Calculations on Sc3CuSiS7 [P63] (+3.38% shear strain between [1-100] and [11-20]) with r²SCAN yield a theoretical band gap of 1.87 eV.
With WC, we obtain for TiPt₃Al₅ [Imm2] (+3% uniaxial strain along [100]) a density of states within about 0.2 eV of the Fermi level of 0.575 states/eV per atom.
With TM, we obtain for Cs₂KVBr₆ [Fm3̄m] (on the lattice of Cs2KVCl6) (remark: doubtful: the average over energy may be far from the value at the Fermi level itself, and can even change the other way) a density of states within about 0.2 eV of the Fermi level of 0.698 states/eV per atom.
With GGA-PBEsol, we obtain for Rb2YBiS4 [P2/m] an elastic Debye temperature of 263.1 K.
Calculations on In₄GaP₄Bi [R3m] with PET-MAD-S 1.6 (machine-learned potential) yield a lowest optical phonon at the zone centre (negative if imaginary) of 26.12 cm⁻¹.
With GGA-PBEsol, we obtain for NiGeO2 [P1] (at 4 GPa) (remark: doubtful: the gap is so narrow that the bands may be crossed or inverted) a theoretical band gap of 0.02 eV.
Calculations on La₂Ni₃MnSi₄ [P4̄m2] (on the lattice of La2Ni3MnGe4) with r²SCAN yield a density of states within about 0.2 eV of the Fermi level of 0.546 states/eV per atom, a shear modulus (Hill average) of 55.08 GPa, a Young's modulus (Hill average) of 136.5 GPa, an elastic constant C11 of 165.3 GPa, an elastic constant C12 of 34.33 GPa and an elastic constant C13 of 61.52 GPa.
Calculations on Ba₂In₇Sn [P4̄m2] (-1% uniaxial strain along [110]) with v2-sregTM (remark: doubtful) yield a density of states within about 0.2 eV of the Fermi level of 0.289 states/eV per atom.
Calculations on Tl₂SeCl₄Br₂ [I4/mmm] with WC yield a theoretical band gap of 2.23 eV.
With HSE06, we obtain for Pb₂SnZnTe₄ [Pm] an onset of strong absorption (10 per μm) of 2.172 eV, a reflectance at 589 nm of 36.52 %, a refractive index at 589 nm of 4.020, an extinction coefficient at 589 nm of 0.362, a refractive index at 193 nm of 1.289 and an extinction coefficient at 193 nm of 1.847.
Calculations on CdCoAl₄O₈ [F4̄3m] with LDA (remark: doubtful: it includes the strain energy of another functional's geometry) yield a formation energy of -2.80 eV/atom.
With GGA-PBEsol, we obtain for NbMoRuIr₅ [Pmm2] a density of states within about 0.2 eV of the Fermi level of 0.526 states/eV per atom.
Calculations on CsLaSTe [R3m] with HSE06 yield a volume of 37.7 Å³/atom.
With SevenNet-0 (machine-learned potential), we obtain for Au2NiSn [R3m] a formation energy of -0.01 eV/atom.
Calculations on Hf₂CrAg [P4/mmm] with r²SCAN yield a formation energy of 0.09 eV/atom.
Calculations on MoAsF₆ [R3̄] with WC yield a largest spin moment on one atom of 1.679 μB.
Calculations on Cd₂ScPd₃ [P4/mmm] (on the lattice of Mg2ScPd3) with r²SCAN yield an elastic constant C33 of 152.3 GPa, an elastic constant C44 of 69.21 GPa, a Poisson's ratio (Hill average) of 0.421, a longitudinal speed of sound in a polycrystal of 4.353 km/s, a transverse speed of sound in a polycrystal of 1.609 km/s and an elastic Debye temperature of 213.6 K.
With PBEsol+SOC, we obtain for CrAs₂ [Pnnm] (remark: not the ground state) a largest spin moment on one atom of 2.301 μB and a largest orbital moment on one atom, in size of 0.017 μB.
With LDA (VWN), we obtain for CoCu₂Sb₈ [P1̄] a density of states within about 0.4 eV of the Fermi level of 0.441 states/eV per atom.
With PBEsol+DMFT, we obtain for Cu₂NiSn [P4/mmm] a largest lasting moment of a d shell in the paramagnet of 0.060 μB, a largest instantaneous moment of a d shell of 0.938 μB and a mass enhancement of the quasiparticles of 1.171.
Calculations on SnZrSe₂Te₂ [Cm] (-2.4% biaxial strain in the (100) plane) with rev-vdW-DF2 yield a volume of 28.5 Å³/atom.
With HSE06+D3(BJ), we obtain for C₄Cl₃CoO₄Pb [R3] a bulk modulus of 8 GPa.
With HSEsol, we obtain for CaMg5Se6 [C2/m] (-0.8% biaxial strain in the (100) plane) a theoretical smallest direct gap of 3.357 eV.
With GGA-PBEsol, we obtain for ThCr₂Ge₂ [I4/mmm] (at 2.5 GPa) a density of states within about 0.2 eV of the Fermi level of 0.724 states/eV per atom and a largest spin moment on one atom of 2.238 μB.